First-principles data

Ti solute at a Σ27 [11̄0](115) symmetric tilt GB in FCC Cu, one solute atom per 1.00 nm² / r²SCAN (remark: this method missed its lab check) / segregation energy from a substitutional site in bulk Cu (negative if bound) (most stable site) -0.41 eV